Task: estimate the HSE06 on r²SCAN geometries result for a Ga atom (neighbours O at 1.81, 1.82, 1.85 and 1.86 Å; nearest metal Ga at 3.08 Å; 3.98 Å from the defect) at an O vacancy holding one H (charge 0; as H on metal; the missing O was bonded to 1 Ga and 2 Zn; nearest metals Zn at 1.6 Å, Zn at 1.8 Å, Ga at 2.2 Å, Zn at 3.3 Å and Ga at 3.3 Å) in low-density a-InGaZnO₄ model with ρ = 5.53 g·cm⁻³ (remark: a learned potential made the glass; this form is never the stable one in HSE06).
Answer: s-like net spin within the atom's PAW radius 0.004 electrons, on-site p spin magnetisation within the PAW radius 0.005 electrons and d contribution to the atomic spin moment inside the PAW sphere 0.001 electrons